Calculated properties

Compound & Space group & Method & Result \\
\hline
La$_{2}$Au$_{4}$Zn$_{3}$Al & P-4m2 & DFT-r2SCAN & Al quadrupolar coupling constant C$_{Q}$ (absolute value) 2.21 MHz; highest zero-field quadrupole resonance frequency of the Al nuclei 0.663 MHz \\
Y3PdAl3Ge2 & P-62m & DFT-r2SCAN & Ge quadrupolar coupling constant C$_{Q}$ (absolute value) 49.2 MHz; highest zero-field quadrupole resonance frequency of the Ge nuclei 8.20 MHz \\
SrNi(SeO$_{4}$)$_{2}$ & R-3 & r2SCAN+U & Ni quadrupolar coupling constant C$_{Q}$ (absolute value) 2.70 MHz; highest zero-field quadrupole resonance frequency of the Ni nuclei 1.35 MHz; Se-site V$_{zz}$ -1.15 ×10²¹ V/m²; (V$_{xx}$ − V$_{yy}$)/V$_{zz}$ at the Se site 0.00 \\
Sr$_{2}$MgPt$_{3}$Zn$_{4}$ & P-4m2 & DFT-r2SCAN & Mg quadrupolar coupling constant C$_{Q}$ (absolute value) 3.08 MHz; highest zero-field quadrupole resonance frequency of the Mg nuclei 0.924 MHz \\
Ca$_{2}$MgSn$_{2}$ & P4/mbm & DFT-r2SCAN & Mg quadrupolar coupling constant C$_{Q}$ (absolute value) 7.30 MHz; highest zero-field quadrupole resonance frequency of the Mg nuclei 2.19 MHz; Sn-site V$_{zz}$ -16.5 ×10²¹ V/m²; (V$_{xx}$ − V$_{yy}$)/V$_{zz}$ at the Sn site 0.52 \\
Mg$_{2}$Pd$_{2}$Ga & C2/c & DFT-r2SCAN & Pd quadrupolar coupling constant C$_{Q}$ (absolute value) 193 MHz; highest zero-field quadrupole resonance frequency of the Pd nuclei 56.8 MHz; Ga-site V$_{zz}$ -8.40 ×10²¹ V/m²; (V$_{xx}$ − V$_{yy}$)/V$_{zz}$ at the Ga site 0.20; Ga quadrupolar coupling constant C$_{Q}$ (absolute value) 34.7 MHz; highest zero-field quadrupole resonance frequency of the Ga nuclei 17.5 MHz \\
Pb(SCN)Cl & Pnma & DFT-r2SCAN & N quadrupolar coupling constant C$_{Q}$ (absolute value) 2.14 MHz; highest zero-field quadrupole resonance frequency of the N nuclei 1.61 MHz; S-site V$_{zz}$ 20.4 ×10²¹ V/m²; (V$_{xx}$ − V$_{yy}$)/V$_{zz}$ at the S site 0.12; S quadrupolar coupling constant C$_{Q}$ (absolute value) 34.2 MHz; highest zero-field quadrupole resonance frequency of the S nuclei 17.1 MHz \\
Ca$_{2}$Co$_{2}$GeC & Immm & DFT-r2SCAN & Co quadrupolar coupling constant C$_{Q}$ (absolute value) 34.7 MHz; highest zero-field quadrupole resonance frequency of the Co nuclei 7.09 MHz; Ge-site V$_{zz}$ -15.0 ×10²¹ V/m²; (V$_{xx}$ − V$_{yy}$)/V$_{zz}$ at the Ge site 0.83; Ge quadrupolar coupling constant C$_{Q}$ (absolute value) 70.9 MHz; highest zero-field quadrupole resonance frequency of the Ge nuclei 11.1 MHz \\
TaV$_{2}$Co$_{5}$ & I4/mmm & DFT-r2SCAN & V quadrupolar coupling constant C$_{Q}$ (absolute value) 1.36 MHz; highest zero-field quadrupole resonance frequency of the V nuclei 0.291 MHz \\
Sr$_{2}$Cu$_{2}$ZrS$_{5}$ & C2/m & DFT-r2SCAN & Cu quadrupolar coupling constant C$_{Q}$ (absolute value) 11.0 MHz; highest zero-field quadrupole resonance frequency of the Cu nuclei 5.56 MHz; Zr-site V$_{zz}$ -7.67 ×10²¹ V/m²; (V$_{xx}$ − V$_{yy}$)/V$_{zz}$ at the Zr site 0.40; Zr quadrupolar coupling constant C$_{Q}$ (absolute value) 32.6 MHz; highest zero-field quadrupole resonance frequency of the Zr nuclei 9.51 MHz \\
Al$_{2}$TiBr$_{8}$ & C2/c & r2SCAN+U+rVV10 & Ti quadrupolar coupling constant C$_{Q}$ (absolute value) 26.7 MHz; highest zero-field quadrupole resonance frequency of the Ti nuclei 5.58 MHz \\
BaAlSi & P-6m2 & DFT-r2SCAN & Al quadrupolar coupling constant C$_{Q}$ (absolute value) 1.70 MHz; highest zero-field quadrupole resonance frequency of the Al nuclei 0.511 MHz; Si-site V$_{zz}$ 0.05 ×10²¹ V/m²; (V$_{xx}$ − V$_{yy}$)/V$_{zz}$ at the Si site 0.00 \\